Calculated properties

With SCAN, we obtain for Pd<sub>3</sub>Cd<sub>3</sub>Sb<sub>2</sub> (space group Pm, No. 6) a DOS(E<sub>F</sub>) of 0.369 states/eV per atom.
Calculations on HgGeSeTe (space group P4/mmm, No. 123) with DFT (r2SCAN) yield a density of electronic states g(E) within roughly 0.2 eV on either side of the Fermi level of 0.306 states/eV per atom and an average Fermi velocity of 6.258 10⁵ m/s.
With DFT (PBEsol), we obtain for ordered Sn<sub>3</sub>P<sub>0.5</sub>As<sub>1.5</sub> (space group R-3m, No. 166) a ρ<sub>calc</sub> of 5.469 g/cc, a mean nearest-neighbour distance of 2.832 Å, a unit-cell parameter a of 9.347 Å, a unit-cell parameter c of 11.65 Å and a mean Sn-site bond distance (CN = 4) of 2.880 Å.
Calculations on CdTiO<sub>2</sub>S (space group P4/mmm, No. 123) with SevenNet-0 (machine-learned potential) (remark: without LO-TO splitting) yield an ω<sub>max</sub>(Γ) of 428 1/cm.